Relaxed structures from a DFT study of an adatom of N on free-standing monolayer 1T-HfSe2

They can include metastable forms and reference structures, such as a clean host or a free molecule. Learned potentials proposed many of the starting structures, and made any amorphous part.

A slab (Hf36NSe72, charge -1), relaxed in HSE06:
109
Lattice="22.623 0 0 -11.3115 19.5921 0 0 0 19" pbc="T T F"
Se 1.955 1.129 7.45
Se 5.693 1.096 7.527
Se 20.626 1.128 7.548
Se -0.012 4.374 7.55
Se 3.796 4.383 7.527
Se 11.29 17.299 7.548
Se -7.529 17.394 7.55
Se 9.455 1.094 7.578
Se 13.226 1.091 7.627
Se 7.578 4.375 7.556
Se 11.351 4.368 7.606
Se 18.835 4.359 7.639
Se -1.899 7.625 7.614
Se 1.887 7.639 7.574
Se 5.675 7.642 7.578
Se 9.458 7.646 7.606
Se 13.226 7.636 7.643
Se 16.975 7.622 7.648
Se -3.775 10.882 7.628
Se -0.001 10.891 7.611
Se 3.778 10.906 7.611
Se 7.557 10.909 7.627
Se 15.088 10.889 7.648
Se -5.657 14.135 7.614
Se -1.881 14.146 7.611
Se 13.193 14.132 7.639
Se 1.897 14.157 7.638
Se -3.752 17.408 7.574
Se 0.022 17.411 7.611
Se 15.125 4.344 7.656
Se 11.324 10.927 7.656
Se 5.657 14.188 7.68
Se 3.804 17.397 7.68
Se 17.089 1.025 7.762
Se 9.432 14.287 7.762
Se 7.54 17.415 7.824
Hf 11.252 19.557 8.913
Hf 3.757 0.013 9.055
Hf 7.551 0.008 9.112
Hf -1.854 3.248 9.135
Hf 1.89 3.248 9.055
Hf 5.665 3.271 9.076
Hf 9.442 3.269 9.128
Hf 0.013 6.53 9.136
Hf 3.783 6.535 9.112
Hf 7.552 6.542 9.128
Hf -5.65 16.339 9.136
Hf -9.426 16.362 9.135
Hf 11.34 0.003 9.16
Hf 15.141 0.002 9.198
Hf 17.003 3.214 9.222
Hf 13.22 3.261 9.181
Hf -3.76 6.516 9.203
Hf 11.329 6.541 9.17
Hf 15.104 6.524 9.207
Hf -5.651 9.799 9.206
Hf -1.879 9.796 9.174
Hf 1.897 9.799 9.156
Hf 5.672 9.819 9.16
Hf 9.434 9.819 9.181
Hf 13.201 9.819 9.207
Hf -7.549 13.078 9.203
Hf -3.768 13.067 9.174
Hf 0.01 13.067 9.174
Hf 3.786 13.063 9.205
Hf 7.573 13.112 9.198
Hf 11.285 13.118 9.222
Hf -1.878 16.336 9.156
Hf 1.894 16.34 9.205
Hf 5.655 16.327 9.326
Hf 9.445 16.555 9.49
Hf 7.748 19.494 9.49
N 9.723 18.676 9.949
Se 0.047 2.122 10.603
Se 3.779 2.182 10.624
Se -9.451 18.572 10.603
Se 7.537 2.19 10.664
Se 11.306 2.185 10.713
Se -1.843 5.437 10.712
Se 1.908 5.418 10.652
Se 5.665 5.433 10.664
Se 9.424 5.441 10.698
Se 13.197 5.443 10.742
Se -3.752 8.713 10.748
Se 0.016 8.697 10.711
Se 3.777 8.69 10.696
Se 7.545 8.699 10.713
Se 11.313 8.708 10.742
Se 5.65 11.944 10.745
Se -5.642 11.986 10.748
Se -1.882 11.975 10.729
Se 1.875 11.955 10.734
Se -0.02 15.238 10.734
Se -7.524 15.278 10.712
Se -3.772 15.257 10.711
Se -5.666 18.535 10.652
Se -1.897 18.518 10.696
Se 1.857 18.513 10.745
Se 15.083 2.186 10.768
Se 18.935 2.223 10.813
Se 16.986 5.443 10.767
Se 15.09 8.712 10.761
Se 9.435 11.969 10.768
Se 13.207 11.988 10.767
Se 3.715 15.206 10.8
Se 11.393 15.287 10.813
Se 7.482 15.145 10.853
Se 5.545 18.5 10.854
Se 8.897 18.199 11.55

A slab (Hf36NSe72, charge +1), relaxed in rev-vdW-DF2:
109
Lattice="22.4991 0 0 -11.2495 19.4848 0 0 0 19" pbc="T T F"
Se 0 4.366 7.748
Se 9.37 13.985 7.704
Se 13.131 13.985 7.707
Se 1.908 1.1 7.816
Se 20.591 1.1 7.813
Se 3.797 4.342 7.822
Se 18.701 4.344 7.819
Se 9.379 7.518 7.839
Se 13.118 7.519 7.84
Se -1.893 7.604 7.772
Se 1.892 7.603 7.771
Se 5.653 7.569 7.815
Se 16.845 7.571 7.816
Se 11.249 10.739 7.763
Se -3.763 10.843 7.795
Se 3.761 10.842 7.791
Se 7.5 10.797 7.784
Se 14.998 10.798 7.787
Se -0.001 10.865 7.79
Se -5.625 14.087 7.798
Se -1.878 14.113 7.833
Se 1.875 14.113 7.83
Se 5.624 14.087 7.793
Se -7.511 17.358 7.824
Se 7.511 17.358 7.82
Se 11.25 17.392 7.793
Se 5.636 1.089 7.899
Se 16.862 1.089 7.895
Se 7.51 4.289 7.903
Se 11.248 4.284 7.923
Se 14.987 4.29 7.901
Se -3.751 17.366 7.895
Se -0.002 17.354 7.912
Se 3.749 17.365 7.89
Se 9.363 1.069 7.955
Se 13.134 1.069 7.953
Hf 9.396 16.118 9.21
Hf 13.102 16.118 9.213
Hf -1.869 3.316 9.346
Hf 1.868 3.315 9.349
Hf -0.001 6.549 9.327
Hf 7.485 12.942 9.348
Hf 11.249 12.917 9.305
Hf -0.001 0.12 9.357
Hf 3.779 0.069 9.389
Hf 18.719 0.069 9.385
Hf -3.745 6.514 9.369
Hf 3.743 6.514 9.37
Hf 7.503 6.498 9.432
Hf 14.995 6.498 9.432
Hf -5.617 9.731 9.374
Hf 5.616 9.731 9.371
Hf 9.374 9.709 9.372
Hf 13.124 9.709 9.373
Hf -1.878 9.769 9.353
Hf 1.877 9.768 9.351
Hf 15.013 12.942 9.354
Hf -3.752 13.001 9.381
Hf -0.001 13.001 9.395
Hf 3.75 13.001 9.376
Hf -5.652 16.225 9.392
Hf 1.882 16.234 9.448
Hf 5.651 16.225 9.386
Hf 11.249 0.001 9.528
Hf 9.37 3.243 9.522
Hf 13.128 3.243 9.521
Hf 5.625 3.284 9.491
Hf 16.873 3.284 9.487
Hf 11.249 6.469 9.455
Hf -1.883 16.234 9.452
Hf -3.745 19.474 9.54
Hf 3.744 19.474 9.535
Se 11.248 15.078 10.844
Se -0.002 2.346 10.933
Se -1.863 5.463 10.93
Se 1.862 5.464 10.931
Se -3.741 8.685 10.946
Se 0 8.68 10.922
Se 3.74 8.687 10.944
Se -5.639 11.915 10.949
Se 5.638 11.916 10.944
Se 9.381 11.893 10.913
Se 13.115 11.893 10.915
Se -7.564 15.147 10.909
Se 7.562 15.147 10.905
Se 3.69 2.169 10.991
Se 18.807 2.169 10.987
Se 5.59 5.447 11.008
Se 9.363 5.436 11.046
Se 13.135 5.435 11.045
Se 16.908 5.446 11.006
Se 7.492 8.671 10.97
Se 11.248 8.675 10.974
Se 15.005 8.67 10.972
Se -1.882 11.912 10.953
Se 1.882 11.912 10.951
Se -3.79 15.143 10.984
Se 0.001 15.143 11.007
Se 3.79 15.143 10.979
Se -5.732 18.381 11.021
Se 5.731 18.38 11.016
Se 7.469 2.174 11.081
Se 11.25 2.162 11.098
Se 15.029 2.173 11.077
Se -9.474 18.137 11.116
Se 9.471 18.137 11.113
Se -1.895 18.375 11.085
Se 1.895 18.374 11.083
N 11.248 18.951 11.296

A slab (Hf36NSe72, net moment 1 μB), relaxed in rev-vdW-DF2:
109
Lattice="22.4991 0 0 -11.2495 19.4848 0 0 0 19" pbc="T T F"
Se 5.623 1.081 7.622
Se 9.374 1.088 7.586
Se 13.121 1.095 7.575
Se 16.849 1.118 7.559
Se -0.004 4.313 7.632
Se 3.747 4.329 7.622
Se 7.491 4.325 7.599
Se 11.248 4.335 7.591
Se 15.007 4.328 7.596
Se 18.767 4.319 7.625
Se -1.862 7.572 7.589
Se 1.872 7.563 7.593
Se 5.629 7.574 7.587
Se 9.378 7.575 7.592
Se 13.123 7.577 7.589
Se 16.876 7.575 7.589
Se -3.748 10.826 7.575
Se 0.001 10.821 7.569
Se 3.748 10.811 7.566
Se 7.509 10.816 7.576
Se 11.251 10.833 7.598
Se 14.998 10.828 7.59
Se 9.393 14.032 7.561
Se -5.624 14.086 7.591
Se -1.878 14.075 7.57
Se 1.874 14.072 7.551
Se 5.628 14.058 7.551
Se 13.123 14.093 7.627
Se -7.517 17.324 7.633
Se -3.765 17.325 7.593
Se -0.013 17.325 7.566
Se 3.739 17.33 7.551
Se 7.507 17.323 7.569
Se 1.833 1.058 7.75
Se 20.704 1.036 7.755
Se 11.249 17.412 7.757
Hf 11.219 -0.001 9.148
Hf 18.661 0.061 9.073
Hf -5.615 9.749 9.15
Hf 5.608 9.717 9.149
Hf 7.465 12.95 9.147
Hf -0.01 12.984 9.136
Hf 3.741 12.995 9.126
Hf 9.383 16.13 9.075
Hf 1.875 16.227 9.125
Hf 5.631 16.241 9.115
Hf 3.698 19.474 9.145
Hf 3.724 0.011 9.218
Hf 1.872 3.221 9.218
Hf 5.627 3.249 9.195
Hf 9.371 3.243 9.165
Hf -1.857 3.259 9.241
Hf 13.118 3.25 9.168
Hf 16.865 3.281 9.201
Hf -3.737 6.497 9.157
Hf 0.013 6.498 9.188
Hf 3.735 6.473 9.178
Hf 7.494 6.494 9.166
Hf 11.241 6.49 9.174
Hf 14.998 6.507 9.161
Hf -1.873 9.739 9.152
Hf 1.879 9.747 9.15
Hf 9.374 9.735 9.17
Hf 13.134 9.735 9.162
Hf -7.492 13.001 9.159
Hf -3.752 12.993 9.153
Hf 11.274 12.965 9.203
Hf -9.356 16.248 9.243
Hf -5.616 16.248 9.189
Hf -1.869 16.239 9.15
Hf -3.776 19.483 9.178
Hf 11.19 19.451 9.56
Se 11.248 2.158 10.735
Se 14.986 2.154 10.733
Se 9.376 5.413 10.743
Se 13.129 5.415 10.739
Se -3.747 8.673 10.731
Se 0 8.678 10.736
Se 3.754 8.684 10.735
Se 7.493 8.662 10.736
Se 11.254 8.662 10.74
Se 15.006 8.663 10.737
Se -5.612 11.904 10.731
Se -1.865 11.913 10.721
Se 1.877 11.914 10.712
Se 5.616 11.918 10.719
Se 9.358 11.902 10.735
Se -3.734 15.146 10.737
Se 7.48 15.149 10.704
Se 0.007 15.153 10.712
Se 3.744 15.152 10.697
Se -1.852 18.394 10.735
Se 1.88 18.39 10.719
Se 5.611 18.389 10.703
Se 18.72 2.125 10.758
Se 3.774 2.18 10.794
Se 7.514 2.166 10.754
Se 5.633 5.424 10.754
Se 16.876 5.427 10.752
Se -1.889 5.454 10.773
Se 1.89 5.46 10.774
Se 13.138 11.902 10.753
Se -7.47 15.122 10.775
Se 11.2 15.15 10.76
Se -5.576 18.392 10.775
Se 0.012 2.357 10.884
Se -9.201 18.318 10.885
Se 9.023 18.2 11.015
N 10.565 19.085 11.449

A slab (Hf36NSe72, charge -1), relaxed in rev-vdW-DF2:
109
Lattice="22.4991 0 0 -11.2495 19.4848 0 0 0 19" pbc="T T F"
Se 1.943 1.122 7.425
Se 5.653 1.084 7.508
Se 20.497 1.116 7.514
Se -0.02 4.346 7.528
Se 7.529 4.347 7.535
Se 3.765 4.355 7.509
Se 11.214 17.192 7.515
Se -7.497 17.295 7.528
Se 9.394 1.081 7.559
Se 13.144 1.078 7.605
Se 11.28 4.338 7.585
Se 15.032 4.316 7.629
Se 18.724 4.333 7.613
Se -1.897 7.579 7.594
Se 1.867 7.592 7.558
Se 5.633 7.595 7.561
Se 9.397 7.6 7.586
Se 13.144 7.589 7.62
Se 16.873 7.576 7.625
Se -3.764 10.817 7.608
Se -0.01 10.825 7.595
Se 3.747 10.841 7.595
Se 7.505 10.843 7.607
Se 14.998 10.825 7.625
Se 11.253 10.86 7.63
Se 13.114 14.049 7.613
Se -5.635 14.052 7.594
Se -1.88 14.063 7.593
Se 1.877 14.073 7.621
Se -3.742 17.305 7.556
Se 0.012 17.309 7.592
Se 16.986 1.013 7.73
Se 5.615 14.103 7.657
Se 9.37 14.204 7.73
Se 3.772 17.296 7.656
Se 7.492 17.315 7.799
Hf 11.186 19.449 8.877
Hf 3.728 0.005 9.057
Hf 7.502 0.005 9.11
Hf -1.848 3.225 9.125
Hf 1.87 3.225 9.056
Hf 5.622 3.245 9.069
Hf 9.379 3.246 9.124
Hf 0.007 6.49 9.134
Hf 3.756 6.495 9.114
Hf 7.5 6.5 9.125
Hf -5.626 16.245 9.133
Hf -9.382 16.271 9.124
Hf 15.052 0.001 9.186
Hf 13.136 3.238 9.177
Hf 16.898 3.196 9.207
Hf 11.257 6.499 9.165
Hf 15.012 6.483 9.199
Hf 18.752 6.474 9.198
Hf -1.877 9.737 9.173
Hf 1.879 9.739 9.158
Hf 16.871 9.74 9.202
Hf 5.633 9.763 9.16
Hf 9.372 9.758 9.178
Hf 13.121 9.759 9.199
Hf -3.755 12.991 9.172
Hf 0.002 12.991 9.172
Hf 3.757 12.985 9.206
Hf 7.526 13.036 9.187
Hf 11.217 13.036 9.208
Hf 14.984 13.003 9.199
Hf -1.876 16.243 9.155
Hf 1.874 16.246 9.204
Hf 0.022 19.482 9.157
Hf 5.614 16.232 9.313
Hf 9.387 16.451 9.485
Hf 7.692 19.388 9.484
N 9.674 18.575 9.952
Se 0.035 2.095 10.61
Se 3.749 2.165 10.64
Se -9.418 18.468 10.61
Se 7.486 2.173 10.678
Se 11.237 2.168 10.726
Se -1.844 5.395 10.723
Se 1.886 5.381 10.669
Se 5.625 5.396 10.679
Se 9.364 5.406 10.711
Se 0.004 8.642 10.728
Se 3.747 8.637 10.714
Se 7.497 8.647 10.728
Se -1.882 11.904 10.744
Se -0.03 15.149 10.75
Se -7.498 15.191 10.723
Se -3.763 15.168 10.726
Se -5.646 18.428 10.667
Se -1.896 18.411 10.71
Se 14.996 2.168 10.775
Se 18.819 2.204 10.816
Se 13.117 5.408 10.753
Se 16.882 5.406 10.776
Se -3.742 8.659 10.761
Se 11.243 8.655 10.753
Se 14.997 8.659 10.772
Se -5.622 11.915 10.761
Se 1.854 11.885 10.751
Se 5.611 11.875 10.76
Se 9.376 11.903 10.776
Se 13.123 11.917 10.776
Se 3.687 15.12 10.813
Se 11.319 15.196 10.817
Se 1.839 18.407 10.758
Se 7.428 15.055 10.865
Se 5.502 18.391 10.864
Se 8.842 18.095 11.575
